Calculated properties

A C atom (in a molecule with no bond to the surface; bonded to 3 H and C; one of 2 alike) of intact adsorbed iPrOH on amorphous SiO2 with 4.1 OH per nm² (coverage 0.69 per nm²) was studied in PBEsol ΔSCF on r²SCAN+rVV10 geometries (remark: its lab check passed, but had no case like this; one small patch, and a learned potential made the glass; the surface is metastable, as it has a lower form), where its C 1s XPS peak position on a binding-energy scale zeroed at the adsorbate-free surface's vacuum level and calibrated with one measured line equals 290.08 eV.

A C atom (in C4H13N2Si; bonded to 3 H and N; one of 4 alike) of the adsorbed product of the step Si-H* + SiH(NMe2)3 → Si-SiH(NMe2)2* + HNMe2 on 2×1-reconstructed Si(100) slab with both atoms of every dimer singly H-terminated (θ = 0.85 nm⁻²) was studied in PBEsol ΔSCF on r²SCAN+rVV10 geometries (remark: its lab check passed, but had no case like this; the product may have lower forms), where its C 1s XPS peak position on a binding-energy scale zeroed at the adsorbate-free surface's vacuum level and calibrated with one measured line equals 289.98 eV.

A C atom (bonded to 2 H, C and P) of gaseous butylphosphonic acid (BuPO3H2) (isolated molecule) was studied in HSE06 ΔSCF on r²SCAN+rVV10 geometries, where its carbon 1s ionisation energy referred to the vacuum level and calibrated against one measured line equals 290.91 eV and its XPS chemical shift of C 1s vs. C bonded to 4 H in CH₄(g) equals 0.07 eV.

A C atom (bonded to 3 H, and to 3 Cu of the surface) of intact adsorbed CH3 on adsorbate-free Cu (111) facet (θ = 1.14 nm⁻²) was studied in RPBE ΔSCF on r²SCAN+rVV10 geometries, where its binding energy of the C 1s photoemission line (zero at the Fermi level, calibrated using one measured line) equals 283.72 eV.